Computed values

PET-OMat-S (machine-learned potential) run on NbB4 (Immm) finished: lowest optical phonon at the zone centre (negative if imaginary) = 338.7 cm⁻¹
r²SCAN run on Ba2AuCu (Fm-3m), on the lattice of Ca2AuCu finished: density of states within about 0.2 eV of the Fermi level = 0.715 states/eV per atom, mean Fermi velocity = 5.509 10⁵ m/s, Drude plasma energy (mean over directions) = 6.298 eV, resistivity times mean free path, ρλ (mean over directions) = 9.053 10⁻¹⁶ Ω m²